Computed values

According to v2-sregTM, V_Pd⁰ (site 4 of 5) in tetragonal MgPd14In (P4/mmm) (32-atom cell) has a near-Fermi-level density of states (DOS, window half-width ≈ 0.4 eV) of 1.147 states/eV per atom.
At the optB88-vdW level, Bi substituting for Te (site 5 of 10) in Ta4WTe10 (Cm) (1 in 30) shows a near-Fermi-level density of states (DOS, window half-width ≈ 0.4 eV) of 0.612 states/eV per atom.
At the r²SCAN+SOC level, La_Ca (9-fold site) in orthorhombic Ca5Cu2Cd (Fmmm) (1 in 20) shows a near-Fermi-level density of states (DOS, window half-width ≈ 0.4 eV) of 0.717 states/eV per atom.
According to rVV10+SOC, Zn_Si in cubic U4Re7Si6 (Im-3m) (1 in 12) has a near-Fermi-level density of states (DOS, window half-width ≈ 0.4 eV) of 0.953 states/eV per atom.
At the PBEsol level, v_V⁰ in cubic V3Cr5 (Im-3m) (32-atom cell) shows a near-Fermi-level density of states (DOS, window half-width ≈ 0.4 eV) of 0.888 states/eV per atom.
At the r²SCAN+SOC level, V_Hf⁰ (next to 1 C and 5 N) in tetragonal Hf5CN4 (I4/mmm) (50-atom cell) shows a near-Fermi-level density of states (DOS, window half-width ≈ 0.4 eV) of 0.233 states/eV per atom.
At the r²SCAN level, Fe substituting for Ni in Ti2MnIr2NiAl2 (P-4m2) (1 in 4) shows a near-Fermi-level density of states (DOS, window half-width ≈ 0.4 eV) of 0.404 states/eV per atom.
At the optB88-vdW level, D024 TiPt3 shows a near-Fermi-level density of states (DOS, window half-width ≈ 0.4 eV) of 0.608 states/eV per atom.